DFT results

compound & case & method & remark & energy of the segregated solute minus that of the solute on a substitutional site in bulk Cu [eV] \\
\hline
Zr at the Σ19 (331)[1-10] symmetric tilt grain boundary in fcc Cu & substituting for Cu 3.3 Å from the boundary plane, one solute atom per 1.11 nm² & r2SCAN & this method missed its lab check & -0.27 \\